Crystal & Space group & Case & Theory & Remark & Result \\
\hline
gaseous GeH3(NiPr2) & - & name: (diisopropylamino)germane & G0W0@ωB97X-D3(BJ)//ωB97X-D3(BJ) & not checked against measurements & negative of the energy of occupied level 17 relative to vacuum, counted from the highest, degenerate levels grouped 22.3 eV; negative of the energy of occupied level 18 relative to vacuum, counted from the highest, degenerate levels grouped 23.2 eV; negative of the energy of occupied level 19 relative to vacuum, counted from the highest, degenerate levels grouped 24.9 eV; negative of the energy of occupied level 20 relative to vacuum, counted from the highest, degenerate levels grouped 27.5 eV \\
pristine (101) facet of anatase TiO2 & - & C atom (bonded to H, C and S; one of 2 alike) of intact adsorbed thiophene, adsorption density 0.86 nm⁻² & r²SCAN on r²SCAN+rVV10 geometries & - & initial-state Bader charge of C (no core hole) -0.29 e; Bader charge on C in the core-hole state, including the charge of the hole -1.25 e; Bader electron gain ΔN of the adsorbate in response to core ionization (overestimates the transferred charge) 0.10 \\
NNb2 & No. 162 & Rh at the N position, lowest-energy inequivalent site, rich limits bounded by the elemental phases or spontaneous vacancy formation, competing compounds not considered & r²SCAN & not checked against measurements & defect formation energy of dissolved Rh, Nb-rich chemical potentials, bulk Rh reference 3.35 eV; defect formation energy of dissolved Rh, N-rich chemical potentials, bulk Rh reference 6.50 eV \\
C3≡Si• dangling bond near the SiO2/4H-SiC polar-face interfaces, model 3 & - & 0.6 Å into the 4H-SiC from interface 1, the Si face, (0001), of 4H-SiC against SiO2, total charge 0, reaction: Si• + NH3 → Si-NH2 + H & HISS & one path at one site in one model; the dangling bond's spin starts on another atom; the bonds that change differ from those named; the released atom ends up bonded, not free; not checked against measurements & E_IS relative to neutral DB + NH3(g) -0.87 eV; transition-state energy, E_TS, with the bare neutral dangling bond and NH3 in the gas phase as the energy zero -0.05 eV; relative energy of the final state (zero: separated neutral dangling bond and NH3 gas molecule) -2.09 eV \\
missing oxygen atom near the interface of o-Hf0.5Zr0.5O2(100) on a-Al2O3 & - & a-Al2O3 side, 4.2 Å from interface 1, site with 3 Al nearest neighbors & HSE06 & one site in one model & net spin moment, q = +2 0.00 Bohr magnetons; d(Al–Al), shortest across the vacancy in the +2 charge state 3.36 Å \\
clean silicon (111) surface with its 2×2 adatom–rest-atom reconstruction & - & C atom (in CH3; bonded to 3 H, and to Si of the surface) of reacted AlMe3 (split into C2H6Al (on Si) and CH3 (on Si)), adsorption density 0.65 nm⁻² & r²SCAN ΔSCF on r²SCAN+rVV10 geometries & its lab check passed, but had no case like this; the real surface's full reconstruction is left out; other products may be lower & C 1s core-level binding energy (CLBE, from the surface's pre-adsorption vacuum level, aligned to one measured peak) 288.56 eV \\
β-N4Si3 & - & Ag at an interstitial site, charge 0, spin 1/2, about C3h symmetry, nucleus: Si with 4 N at 1.73 to 1.74 Å, 6.05 Å from the atom with the most spin, mean of 6 alike & HSE06 & the isotropic part lacks core polarization & Si-29 contact hyperfine constant -2.15 MHz; anisotropic ²⁹Si hyperfine constant b (A∥ = a + 2b) -0.05 MHz \\
gas-phase protolysis SiH(N(CH3)2)(OCH3)2 + CH3OH → Si(N(CH3)2)(OCH3)3 + H2 & - & - & transition-state theory with Eckart tunneling on r²SCAN-D4//ωB97X-D3(BJ) & the same calculation in ωB97M-V missed its lab check on rates & log10 of the high-pressure-limit rate constant (cm³ molecule⁻¹ s⁻¹) at 100 °C -28.2; log10 of the high-pressure-limit rate constant (cm³ molecule⁻¹ s⁻¹) at 200 °C -25.6; log10 of the high-pressure-limit rate constant (cm³ molecule⁻¹ s⁻¹) at 300 °C -23.8; log10 of the high-pressure-limit rate constant (cm³ molecule⁻¹ s⁻¹) at 400 °C -22.5 \\
lone Fe adatom at a square-microfaceted A step on Hf(0001) & - & - & transition-state theory on r²SCAN+rVV10 with PBEsol's prefactor & this method missed its lab check on barriers; functionals disagree on its spin; the slab's magnetism may be an artefact; only a scale, as the barrier is under 3 kT & Γ_hop per path on the terrace at 250 °C 7e+11 s⁻¹; Γ_hop per path on the terrace at 400 °C 1.2e+12 s⁻¹ \\
H/Rh(100) with 7.0 H atoms nm⁻² adsorbed on the originally clean surface & - & removal of one surface atom as Rh(g), surface unit cell of 1.15 nm² & r²SCAN+rVV10 & not checked against measurements; an upper bound; its electronic state is in doubt & lowest-energy removal cost among the sites examined, any ligands taken off the surface 6.56 eV \\
cassiterite (O2Sn) & - & Ir at the Sn position, global-minimum configuration found for each charge state & DD-r²SCAN & the supercell may bias an open shell's anisotropy; not checked against measurements & rate of change of formation energy with (001) in-plane biaxial tensile strain at charge 0 87 meV/%; ∂E_form/∂ε for [100] uniaxial loading with free lateral relaxation, tensile strain positive, charge 0 17 meV/% \\
gas-phase insertion MoH2(EtCp)2 + SiF2 → MoH(SiHF2)(EtCp)2 & - & - & transition-state theory with Eckart tunneling on PW6B95-D3(BJ)//ωB97X-D3(BJ) & the same calculation in ωB97M-V missed its lab check on rates; part of the path wasn't followed, so the barrier may be higher; may be far slower at low pressure & log10 of the high-pressure-limit rate constant (cm³ molecule⁻¹ s⁻¹) at 100 °C -17.5; log10 of the high-pressure-limit rate constant (cm³ molecule⁻¹ s⁻¹) at 200 °C -17.0; log10 of the high-pressure-limit rate constant (cm³ molecule⁻¹ s⁻¹) at 300 °C -16.6; log10 of the high-pressure-limit rate constant (cm³ molecule⁻¹ s⁻¹) at 400 °C -16.3 \\
α-cristobalite SiO2(101) with 4.9 single silanols per nm² & - & band of the O-H stretch of weakly hydrogen-bonded OH bonded to Si (the lower in wavenumber of 2 such; one mode per cell) at the reacting site before the step O-H* + Ru(EtCp)(dmpd) → O-Ru(dmpd)* + EtCpH (dmpd = 2,4-dimethylpentadienyl), 1.6 nm² cell & r²SCAN+rVV10 & such values missed their lab check in r2SCAN+rVV10; rough for a hydrogen-bonded group & Morse estimate of the anharmonic vibrational wave number 3500 cm⁻¹ \\
4H-CSi & - & Ir at the Si position, 4H polytype, charge -2, spin 3/2, on the hexagonal site of Si, about C3v symmetry, nucleus: Si with 4 C at 1.83 to 1.90 Å, 3.07 Å from the atom with the most spin, mean of 6 alike & DD-PBE0 on HSE06 geometries & - & Voronoi spin population of the atom 0.049 electrons \\
Ge(100)-(2×1), with one OH and one H on each dimer, and every OH on the same side of the row & - & Cl atom (in Cl3Zr; bonded to Zr; one of 3 alike) of reacted ZrCl4 (split into Cl3HOZr (with OH from the slab, on O) and Cl (on Ge)), coverage 0.78 per nm² & r²SCAN ΔSCF on r²SCAN+rVV10 geometries & its lab check passed, but had no case like this; other products may be lower & Cl 2p3/2 core-level binding energy (CLBE, from the surface's pre-adsorption vacuum level, aligned to one measured peak) 203.54 eV \\
H/Si(001)-(2×1) surface & - & reaction GeH3SiH3(g) + H* → GeH3* + SiH4(g) (exchange with a surface group; the molecule's Ge atom gives one of its own H atoms to the leaving group, and takes the surface's) at a surface Ge atom next to Si, 2.36 nm² surface cell & transition-state theory on HSE06-D3(BJ)//r²SCAN+rVV10 with a CCSD(T) cluster correction & not checked against measurements & base-10 logarithm of the forward reaction rate constant (s⁻¹) from the adsorbed complex at 800 °C 6.1; base-10 logarithm of the forward reaction rate constant (s⁻¹) from the adsorbed complex at 1000 °C 7.3 \\
vapor-phase ligand metathesis of RuCl4 with AlI3 giving RuCl3I and AlClI2 & - & - & PW6B95-D3(BJ)//ωB97X-D3(BJ) & not checked against measurements; a ground state's spin is unsure & ΔH_TS (298 K, singlet, step 2 of 2, vs. separated reactants) -95.7 kJ/mol \\
the reaction CH3CHCHC* → CH3CCHC* + H* on Al/Ru-terminated RuAl(110) & - & - & rev-vdW-DF2 & - & d_TS(C-H), breaking bond 1.54 Å; abs(ν_imag) at the TS, rigid slab 796 cm⁻¹; net Bader charge of the adsorbate at the transition state -1.41 e; zero-point vibrational energy correction to the forward reaction barrier -0.15 eV \\
reaction SiH3Cl* → SiH2Cl* + H* on Si-terminated CoSi2(111) precovered with 2.7 Me-amd per nm² & - & 1.49 nm² cell, Me-amd: N,N'-dimethylacetamidinate & harmonic transition-state theory on rev-vdW-DF2 & this method missed its lab check on clean surfaces' barriers; the layer has a lower arrangement that the search missed; any barrier to entering the layer is left out; DFT didn't follow the whole path & log10 of the reactive sticking probability at 300 °C, assuming no blocking by the layer -1.3 \\
the gas-phase dissociative electron attachment e⁻ + Mg(OH)(hfac) → Mg(hfac) + OH⁻ & - & hfac: hexafluoroacetylacetonato & ωB97M-V//ωB97X-D3(BJ) & not checked against measurements & thermodynamic threshold (T = 0 K) 3.18 eV \\
V_In near the Al2O3/In-terminated InP(001) interface & - & 6.5 Å into the InP from interface 1, the upper cation-terminated (001) face of InP against Al2O3, at a site bonded to 4 P, Fermi level at the VBM of InP, against tetragonal In & HSE06 & one site in one model; the defect moves or rebonds away from this site; not converged with the cell's size; a hybrid's energy for a metal is a doubtful reference; not checked against measurements & ΔH_f (q = +1) 2.33 eV \\
alpha-Al2O3 & No. 167 & Ga at the Al position paired with Cu at an interstitial site, charge +3, spin 1, about C1 symmetry, nucleus: Cu with 6 O at 1.90 to 1.92 Å and 1 Al at 2.28 Å, part of the defect and with the most spin & HSE06 & not checked against measurements & nuclear quadrupole coupling constant e²qQ/h of ⁶³Cu 4.08 MHz; η 0.10 \\
rhombohedral BaO3Ti & No. 160 & Ca at the Ba position & DD-RSH-CAM & - & (0/+3) CTL above the VBM 1.43 eV; (0/+3) CTL below the CBM 3.76 eV \\
gaseous Al(dmae) & - & name: (2-dimethylaminoethoxo)aluminium & G0W0@ωB97X-D3(BJ)//ωB97X-D3(BJ) & not checked against measurements & negative of the energy of occupied level 2 relative to vacuum, counted from the highest, degenerate levels grouped 10.1 eV; negative of the energy of occupied level 3 relative to vacuum, counted from the highest, degenerate levels grouped 10.3 eV; negative of the energy of occupied level 4 relative to vacuum, counted from the highest, degenerate levels grouped 11.1 eV; negative of the energy of occupied level 5 relative to vacuum, counted from the highest, degenerate levels grouped 13.3 eV; negative of the energy of occupied level 6 relative to vacuum, counted from the highest, degenerate levels grouped 13.5 eV; negative of the energy of occupied level 7 relative to vacuum, counted from the highest, degenerate levels grouped 14.0 eV \\